{"formula": "Pd3PtSe8", "sg": "R-3m", "xc": "r2SCAN+rVV10", "real part of the relative permittivity at 633 nm": 8.3, "imaginary permittivity ε″ at 633 nm": 22}
{"formula": "Al7Pd4Y3", "sg": "No. 12", "xc": "r2SCAN", "real part of the relative permittivity at 633 nm": -8.9, "imaginary permittivity ε″ at 633 nm": 18}
{"formula": "Ag2Pd4Sr", "sg": "No. 139", "xc": "r2SCAN", "real part of the relative permittivity at 633 nm": -1.4, "imaginary permittivity ε″ at 633 nm": 14}
{"formula": "AuPd5Mg6", "sg": "No. 65", "xc": "r2SCAN", "real part of the relative permittivity at 633 nm": -10, "imaginary permittivity ε″ at 633 nm": 6.1}
{"formula": "Pt4Ba2Ge3Sb", "sg": "No. 115", "xc": "r2SCAN", "real part of the relative permittivity at 633 nm": -4.8, "imaginary permittivity ε″ at 633 nm": 20}
{"formula": "ZrGaGe", "sg": "Cmcm", "xc": "r2SCAN", "real part of the relative permittivity at 633 nm": 11, "imaginary permittivity ε″ at 633 nm": 20}
{"formula": "ZnRh3Y2", "sg": "No. 166", "xc": "r2SCAN", "real part of the relative permittivity at 633 nm": 1.7, "imaginary permittivity ε″ at 633 nm": 23}
{"formula": "PdRhFe2", "sg": "No. 123", "xc": "r2SCAN", "real part of the relative permittivity at 633 nm": 3.5, "imaginary permittivity ε″ at 633 nm": 28}
{"formula": "In4Ag3MgSr2", "sg": "No. 115", "xc": "r2SCAN", "real part of the relative permittivity at 633 nm": -13, "imaginary permittivity ε″ at 633 nm": 8.2}
{"formula": "SnZn2Rh4Hf", "sg": "No. 123", "xc": "r2SCAN", "real part of the relative permittivity at 633 nm": 14, "imaginary permittivity ε″ at 633 nm": 21}
{"formula": "InCu4Ba2Ge3", "sg": "No. 115", "xc": "r2SCAN", "real part of the relative permittivity at 633 nm": -5.8, "imaginary permittivity ε″ at 633 nm": 12}
{"formula": "Ir7Mg4Si6", "sg": "No. 229", "xc": "r2SCAN", "real part of the relative permittivity at 633 nm": 9.5, "imaginary permittivity ε″ at 633 nm": 13}
{"formula": "Zr4N5", "sg": "No. 12", "xc": "r2SCAN", "real part of the relative permittivity at 633 nm": 3.5, "imaginary permittivity ε″ at 633 nm": 1.1}
{"formula": "Ga2Au8Cu", "sg": "No. 12", "xc": "r2SCAN", "real part of the relative permittivity at 633 nm": -11, "imaginary permittivity ε″ at 633 nm": 15}
{"formula": "AgSbTe", "sg": "No. 12", "xc": "r2SCAN+rVV10", "real part of the relative permittivity at 633 nm": 15, "imaginary permittivity ε″ at 633 nm": 21}
{"formula": "Sn7In5", "sg": "No. 25", "xc": "r2SCAN", "real part of the relative permittivity at 633 nm": -43, "imaginary permittivity ε″ at 633 nm": 23}